Simulation summary

1. Hf2SnVO8 [Cmm2, orthorhombic]: r2SCAN meta-GGA (remark: doubtful) hole effective mass (harmonic mean over directions) 2.630 m_e
2. Ac2SH4 [R-3m, rhombohedral]: r2SCAN meta-GGA hole effective mass (harmonic mean over directions) 0.442 m_e
3. ZrTiSn2S2Se6 [Cm, monoclinic]: r2SCAN+D3(BJ) hole effective mass (harmonic mean over directions) 0.342 m_e, maximum zone-centre phonon frequency ω_max of the modelled cell 317.7 cm⁻¹
4. Mn2GeTe4 [I-42m, tetragonal]: TASK hole effective mass (harmonic mean over directions) 0.648 m_e, maximum atom-resolved spin moment 4.269 μB
5. Cs2RuZnC6N6 [Fm-3m, cubic]: DFT (PBEsol) hole effective mass (harmonic mean over directions) 1.807 m_e, Hill-averaged shear modulus GH 8.31 GPa, modulus of elasticity (Hill average) 23.87 GPa, single-crystal elastic constant C11 103.6 GPa, single-crystal elastic constant C12 41.87 GPa
6. In2Al3P5 [I-4m2, tetragonal]: r2SCAN meta-GGA hole effective mass (harmonic mean over directions) 0.304 m_e
7. BaAg2Br8 [I422]: r2SCAN meta-GGA (remark: doubtful: it relaxed to a cell whose proportions differ from the given one's by over 8%) hole effective mass (harmonic mean over directions) 2.881 m_e, Hill-averaged shear modulus GH 3.45 GPa, modulus of elasticity (Hill average) 9.64 GPa, single-crystal elastic constant C11 23.78 GPa, single-crystal elastic constant C12 12.86 GPa
8. Rb3KI8 [Cm, monoclinic]: DFT (PBEsol) (remark: doubtful) hole effective mass (harmonic mean over directions) 0.228 m_e
9. Cd4MgSe4Te [Imm2, orthorhombic]: HISS (remark: doubtful) hole effective mass (harmonic mean over directions) 0.386 m_e
10. Al5As4Sb [I-4m2, tetragonal]: optB86b-vdW (remark: doubtful) hole effective mass (harmonic mean over directions) 0.244 m_e
11. Ag2ZnSiO4 [I-42m]: MN15-L hole effective mass (harmonic mean over directions) 2.136 m_e
12. CdHgZnTe3 [Imm2]: TASK hole effective mass (harmonic mean over directions) 0.193 m_e
13. Sc2C3N6 [C2/m, monoclinic]: DFT (PBEsol) hole effective mass (harmonic mean over directions) 1.117 m_e, Hill-averaged shear modulus GH 57.79 GPa, modulus of elasticity (Hill average) 150.3 GPa, Voigt-Reuss-Hill Poisson ratio ν_VRH 0.300, polycrystalline longitudinal sound velocity 8.268 km s⁻¹
14. GeSbO2I [I4mm, tetragonal]: revTPSS hole effective mass (harmonic mean over directions) 1.120 m_e
15. MgCd4S2Se3 [R3m, rhombohedral]: r2SCAN+D4 hole effective mass (harmonic mean over directions) 0.367 m_e
16. Mg3Zn2S3Se2 [Cm]: vdW-DF2 (remark: doubtful) hole effective mass (harmonic mean over directions) 0.518 m_e
17. Ca4MgTe3S2 [Imm2, orthorhombic]: r2SCAN meta-GGA hole effective mass (harmonic mean over directions) 0.572 m_e, maximum zone-centre phonon frequency ω_max of the modelled cell 290.9 cm⁻¹
18. ZnPb3Te4 [R3m, rhombohedral]: DFT (PBEsol) hole effective mass (harmonic mean over directions) 0.403 m_e
19. Li2Ca4PNSe2 [I4/mmm, tetragonal]: SCAN+rVV10 hole effective mass (harmonic mean over directions) 0.428 m_e
20. BaSrCl4 [R-3m, rhombohedral]: r2SCAN meta-GGA hole effective mass (harmonic mean over directions) 1.292 m_e
21. CdBeSSe [P-4m2, tetragonal]: DFT (PBEsol) hole effective mass (harmonic mean over directions) 0.354 m_e, Hill-averaged shear modulus GH 29.23 GPa, modulus of elasticity (Hill average) 76.92 GPa, single-crystal elastic constant C11 111.8 GPa, single-crystal elastic constant C12 33.24 GPa
22. La2Ba2S3OCl2 [Pm, monoclinic]: HSE06 hybrid DFT (remark: doubtful) hole effective mass (harmonic mean over directions) 3.057 m_e
23. ScInPbBr6 [P312, trigonal]: DFT-LDA hole effective mass (harmonic mean over directions) 1.483 m_e, Hill-averaged shear modulus GH 5.27 GPa, modulus of elasticity (Hill average) 14.68 GPa, single-crystal elastic constant C11 37.15 GPa, single-crystal elastic constant C12 28.63 GPa
24. InGa3AlP5 [Cm]: DFT (PBEsol) hole effective mass (harmonic mean over directions) 0.386 m_e, Hill-averaged shear modulus GH 46.19 GPa, modulus of elasticity (Hill average) 116.4 GPa, maximum zone-centre phonon frequency ω_max of the modelled cell 433.0 cm⁻¹, mixing energy relative to Ga4AlP5 and In4AlP5 in the Imm2 structure 9.914 meV atom⁻¹, Voigt-Reuss-Hill Poisson ratio ν_VRH 0.260